- gas-phase dissociative ionization e⁻ + AlMe2(OEt) → AlMe2⁺ + OEt + 2 e⁻: r²SCAN-D4//ωB97X-D3(BJ) (remark: not checked against measurements; a structure keeps a stray imaginary mode) thermochemical threshold energy at 0 K 10.95 eV
- the gas-phase dissociative ionization e⁻ + Ru(CO)4(PF3) → Ru(CO)3(PF3)⁺ + CO + 2 e⁻: PBE0-D3(BJ)//ωB97X-D3(BJ) (remark: not checked against measurements) thermochemical threshold energy at 0 K 9.05 eV
- the gas-phase dissociative ionization e⁻ + BMe2(PH3) → BMe2⁺ + PH3 + 2 e⁻: PBE0-D3(BJ)//ωB97X-D3(BJ) (remark: not checked against measurements) thermochemical threshold energy at 0 K 7.14 eV
- F-atom loss on electron ionization of gaseous CH2F2 (products: CH2F⁺ + F + 2 e⁻): CCSD(T)//ωB97X-D3(BJ) thermochemical threshold energy at 0 K 14.07 eV
- the gas-phase ion-pair formation e⁻ + SnCl(NMe2) → Sn(NMe2)⁺ + Cl⁻ + e⁻: ωB97M-V//ωB97X-D3(BJ) (remark: not checked against measurements) thermochemical threshold energy at 0 K 6.87 eV
- gas-phase dissociative electron attachment e⁻ + MoMeF3 → MoF3 + CH3⁻: PBE0-D3(BJ)//ωB97X-D3(BJ) (remark: not checked against measurements) thermochemical threshold energy at 0 K 2.33 eV
- gas-phase dissociative ionization e⁻ + SiH3(OtBu) → SiH3⁺ + OtBu + 2 e⁻: B2GP-PLYP-D3(BJ)//ωB97X-D3(BJ) (remark: not checked against measurements) thermochemical threshold energy at 0 K 12.78 eV
- RuI(CO)2 + I⁺ + 2e⁻ channel in the electron ionization of gas-phase RuI2(CO)2: CCSD(T)//ωB97X-D3(BJ) (remark: not checked against measurements; includes a large, rough spin-orbit shift) thermochemical threshold energy at 0 K 12.35 eV
- gas-phase ion-pair formation e⁻ + TaEtCl4 → TaEtCl3⁺ (rearranged) + Cl⁻ + e⁻: B2GP-PLYP-D3(BJ)//ωB97X-D3(BJ) (remark: not checked against measurements) thermochemical threshold energy at 0 K 7.02 eV
- dipolar dissociation (DD) channel e⁻ + RuF3Cl → F⁻ + [RuF2Cl]⁺ + e⁻ (gas phase): B2GP-PLYP-D3(BJ)//ωB97X-D3(BJ) (remark: not checked against measurements; a ground state's spin is unsure) thermochemical threshold energy at 0 K 9.94 eV
- the gas-phase dissociative ionization e⁻ + SiMe2(NEt2) → SiMe2 + NEt2⁺ (rearranged) + 2 e⁻: ωB97M-V//ωB97X-D3(BJ) (remark: not checked against measurements) thermochemical threshold energy at 0 K 7.83 eV
- the gas-phase dissociative electron attachment e⁻ + WH2F2 → WHF2⁻ + H: B2GP-PLYP-D3(BJ)//ωB97X-D3(BJ) (remark: not checked against measurements; a ground state's spin is unsure) thermochemical threshold energy at 0 K 1.76 eV
- the gas-phase dissociative ionization e⁻ + Fe(CO)3(NMe3) → Fe(CO)3 + NMe3⁺ + 2 e⁻: ωB97M-V//ωB97X-D3(BJ) (remark: not checked against measurements) thermochemical threshold energy at 0 K 9.06 eV
- the gas-phase ion-pair formation e⁻ + ZnCl2(NMe3) → ZnCl2⁻ + NMe3⁺ + e⁻: PBE0-D3(BJ)//ωB97X-D3(BJ) (remark: not checked against measurements) thermochemical threshold energy at 0 K 7.47 eV
- gas-phase dissociative electron attachment e⁻ + GeMe2Br → GeMe2⁻ + Br: r²SCAN-D4//ωB97X-D3(BJ) (remark: not checked against measurements) thermochemical threshold energy at 0 K 2.13 eV
- ZnBr + H⁺ + 2e⁻ channel in the electron ionization of gas-phase ZnHBr: CCSD(T)//ωB97X-D3(BJ) (remark: not checked against measurements) thermochemical threshold energy at 0 K 16.97 eV